* In2F3 in C2/m: DFT (PBEsol) frequency of the lowest Γ-point optical mode (negative values denote imaginary frequencies) 44.19 cm⁻¹
* Au2Ag6Sb in Immm: PET-MAD-S 1.6 (machine-learned potential) frequency of the lowest Γ-point optical mode (negative values denote imaginary frequencies) 46.48 cm⁻¹
* RbLiSnF6 in P312: SevenNet-l3i5 (machine-learned potential) frequency of the lowest Γ-point optical mode (negative values denote imaginary frequencies) 66.71 cm⁻¹
* tetragonal Ni2PdPtFe2 in P4/mmm, No. 123: PET-OMat-S (machine-learned potential) frequency of the lowest Γ-point optical mode (negative values denote imaginary frequencies) 73.26 cm⁻¹
* tetragonal SnPt8 in I4/mmm, No. 139: SevenNet-l3i5 (machine-learned potential) frequency of the lowest Γ-point optical mode (negative values denote imaginary frequencies) 61.12 cm⁻¹
* Fe4PtNi in Pmmm: DFT (r2SCAN) (remark: doubtful: it relaxed to a cell whose proportions differ from the given one's by over 8%) frequency of the lowest Γ-point optical mode (negative values denote imaginary frequencies) 102.3 cm⁻¹
* monoclinic BiTl5Te4 in C2/m, No. 12: DFT (PBEsol) frequency of the lowest Γ-point optical mode (negative values denote imaginary frequencies) 21.33 cm⁻¹
* CoPTe in P21/c: DFT (PBEsol) frequency of the lowest Γ-point optical mode (negative values denote imaginary frequencies) 96.11 cm⁻¹
* trigonal ZrGe2O6 in P-31m, No. 162: rigid-ion Morse (force field) frequency of the lowest Γ-point optical mode (negative values denote imaginary frequencies) 192.4 cm⁻¹
* Fe4NiAl5 in P4/mmm: DFT (PBEsol) frequency of the lowest Γ-point optical mode (negative values denote imaginary frequencies) 111.3 cm⁻¹
* Ca3Ag2Zn7 in R-3m: DFT (PBEsol) frequency of the lowest Γ-point optical mode (negative values denote imaginary frequencies) 61.69 cm⁻¹
* trigonal Al4P3As in P3m1, No. 156: PET-OMat-S+D3(BJ) (machine-learned potential) frequency of the lowest Γ-point optical mode (negative values denote imaginary frequencies) 64.45 cm⁻¹
* tetragonal Ta3Te2 in I4/mmm, No. 139: rVV10 frequency of the lowest Γ-point optical mode (negative values denote imaginary frequencies) 50.39 cm⁻¹
* monoclinic W2S3Te in C2/m, No. 12: PET-OMAD-S+D3(BJ) (machine-learned potential) frequency of the lowest Γ-point optical mode (negative values denote imaginary frequencies) 22.11 cm⁻¹
* orthorhombic AlGa2N2As in Imm2, No. 44: MACE-MPA-0 (machine-learned potential) (remark: doubtful: it relaxed to a cell whose proportions differ from the given one's by over 8%) frequency of the lowest Γ-point optical mode (negative values denote imaginary frequencies) 97.12 cm⁻¹
* tetragonal ZrRb2Cl4Br2 in I4/m, No. 87: DFT (PBEsol) frequency of the lowest Γ-point optical mode (negative values denote imaginary frequencies) 32.23 cm⁻¹, relative permittivity ε_r (electronic contribution, averaged over directions) 3.210, polarization-averaged long-wavelength refractive index 1.792, birefringence (n_e − n_o) 0.054
* rhombohedral BiSc2Se in R-3m, No. 166: DFT (PBEsol) frequency of the lowest Γ-point optical mode (negative values denote imaginary frequencies) 118.8 cm⁻¹
* orthorhombic PdScY in Pnma, No. 62: DFT (PBEsol) frequency of the lowest Γ-point optical mode (negative values denote imaginary frequencies) 61.70 cm⁻¹
* monoclinic TiIn2F6 in C2/m, No. 12: DFT (r2SCAN) (remark: doubtful: it relaxed to a cell whose proportions differ from the given one's by over 8%) frequency of the lowest Γ-point optical mode (negative values denote imaginary frequencies) 26.27 cm⁻¹
* Ag3Te2 in P-421m: PET-OMAD-S (machine-learned potential) frequency of the lowest Γ-point optical mode (negative values denote imaginary frequencies) 42.90 cm⁻¹
* monoclinic VHf2S4Te2 in C2/m, No. 12: rVV10 frequency of the lowest Γ-point optical mode (negative values denote imaginary frequencies) 46.66 cm⁻¹
* cubic Fe2MnGe in F-43m, No. 216: DFT (r2SCAN) (remark: doubtful) frequency of the lowest Γ-point optical mode (negative values denote imaginary frequencies) 189.3 cm⁻¹
* triclinic Pb7S5Se2 in P-1, No. 2: DFT (PBEsol) (remark: doubtful: it relaxed to a cell whose proportions differ from the given one's by over 8%) frequency of the lowest Γ-point optical mode (negative values denote imaginary frequencies) 35.74 cm⁻¹
* tetragonal Ag4TeO5 in I4/m, No. 87: DFT (PBEsol) frequency of the lowest Γ-point optical mode (negative values denote imaginary frequencies) 64.28 cm⁻¹